First-principles data

formula	space group	system	theory	remark	result
Ag2Cu(101) surface	P4/nmm	film 8.2 angstroms in thickness	HSE	-	work function 4.2 eV
CdHgZn2Te4(010) surface	Cm	film 6.6 angstroms in thickness	HSE	-	calculated band gap 2.4 eV
Sn5Ge2Si5	P1	neutral Vac_Si center (next to 2 Ge, 1 Si and 1 Sn), 24-atom cell, chemical potentials of the pure elements	vdW-DF3-opt1	doubtful: it includes the strain energy of another functional's geometry	formation energy 0.9 eV
TiNb2WAl12	Cmm2	neutral H_i center, 48-site supercell	LDA	-	density of states within about 0.4 eV of the Fermi level 0.234 states/eV per atom
Pb7S3Se4	Cm	Cl_Se center (site 1 of 4), 1 of 12 replaced	vdW-DF-C09	doubtful: it includes the strain energy of another functional's geometry	substitution energy -0.5 eV
Y3IrAl3SnGe	P3	neutral C interstitial, 27-atom cell, from the pure elements	vdW-DF3-opt2	doubtful: it includes the strain energy of another functional's geometry	formation energy 1.3 eV
InAsS3	Pnma	Sb_As center, 1 of 8 replaced	HSE06+D3(BJ)	doubtful: it includes the strain energy of another functional's geometry	substitution energy -0.7 eV
ordered CdS0.6Te0.4(11-20) surface	R3m	film 6.4 angstroms in thickness	HISS	-	electron affinity 3.6 eV
Sc2Hf2N3	P-1	neutral Sc-on-Hf antisite, 28-atom cell	r²SCAN	-	mean outward shift of the defect site's first shell of neighbours 0.011 Å; largest shift of a host atom 0.017 Å
Rb2HfF6	P-3m1	Cs_Rb center, 1 of 6 replaced	GGA-PBEsol	-	substitution energy 0.0 eV
Pb2FeNbO6	I4/mmm	Sn_Pb center, 1 of 6 replaced	BEEF-vdW	not the ground state	density of states within about 0.4 eV of the Fermi level 0.138 states/eV per atom; spin polarisation near the Fermi level 3.87 %; net spin moment of the cell 14.95 μB; largest spin moment on one atom 3.995 μB
MgYSn2	P4/mmm	neutral Sn_Y center, 32-atom cell, chemical potentials of the pure elements	r²SCAN	-	formation energy 2.8 eV
Fe2P2O7	C2/m	neutral Vac_O center (site 3 of 3), 33-site supercell	r2SCAN+rVV10	-	net spin moment of the cell 24 μB; largest spin moment on one atom 3.679 μB
BeZn3S2Se2(11-20) surface	R3m	film 3.8 angstroms in thickness	GGA-PBEsol	-	electron affinity 3.1 eV
MnBiSe2Br	-	slab model of the (001) surface, thickness ≈ 13 Å, Sb substituted for the outermost Bi	LDA	-	work function 4.4 eV
KAlTi2O6	C2/c	(010) surface, 11.4 Å film	GGA-PBEsol	-	ionization potential 5.6 eV